Q: What does rev-vdW-DF2//r2SCAN+rVV10 give for a neutral N atom on C's site in H-covered (112̄0) surface of 4H-SiC (1.07 nm² cell) (remark: r2SCAN+rVV10 missed its lab check; includes a rearrangement of the surface; may include the trapping of the dopant's carrier)?
A: The segregation energy from the fifth atomic layer to the second atomic layer (negative if favourable) is 0.20 eV.